First-principles data

formula & symmetry & case & functional & remark & result \\
\hline
orthorhombic ordered Ga0.5In0.5As & Pmc21 & (110) facet, 10.7 Å thick film & hybrid DFT (HSE06) & - & specific surface energy 0.49 J m-2 \\
monoclinic ordered In0.875Ga0.125S & Pm & Si at the In position (site 5 of 5), with 14.3% silicon & DFT (r2SCAN) & - & lattice constant b 7.760 Å; cell length c 10.93 Å; average nearest-neighbor distance at the 4-coordinate dopant site 2.370 Å; lattice volume change on a per-atom basis -9.158 % \\
Hf2MnFe3 & R-3m & - & BEEF-vdW & - & electronic DOS in a window of about ±0.4 eV centered on the Fermi energy 0.905 states/eV per atom; spin polarization ratio near the Fermi energy 10.57 %; maximum spin magnetic moment on a single atom 1.782 μB \\
tetragonal Ga8Sn & I4/mmm & (100) facet, 8.7 Å thick film & DFT (r2SCAN) & - & electron work function 4.32 eV \\
orthorhombic GaMg3Sn4 & Pmmm & Zn at the Ga position, substituted fraction x = 1/4 & hybrid DFT (HSE06) & doubtful & electronic DOS in a window of about ±0.4 eV centered on the Fermi energy 0.338 states/eV per atom \\
rhombohedral CoPd3Se6 & R-3 & - & PET-OMat-S (machine-learned potential) & - & G_Hill 17.80 GPa; modulus of elasticity (Hill average) 46.03 GPa; elastic stiffness constant C11 98.49 GPa; elastic stiffness constant C12 46.97 GPa; elastic stiffness constant C13 23.56 GPa; elastic stiffness constant C33 28.79 GPa \\
At4MgSn & - & two-dimensional crystal & DFT-PBEsol & - & IP 5.18 eV \\
V4Cr2Mn3 & P-3m1 & (10-11) surface, 12.6 Å film & HSEsol & - & electronic DOS in a window of about ±0.2 eV centered on the Fermi energy 0.406 states/eV per atom \\